{"formula": "KCdCrBr6", "sg": "P312", "case": "-1% biaxial strain in the (0001) plane", "xc": "DFT-HSE06", "out-of-plane strain ε_⊥ for the (0001) orientation [%]": 1.637}
{"formula": "Ta2GaSe2", "sg": "No. 166", "case": "biaxially strained by -0.75% in the (0001) plane", "xc": "r²SCAN+D3(BJ)", "out-of-plane strain ε_⊥ for the (0001) orientation [%]": 0.690}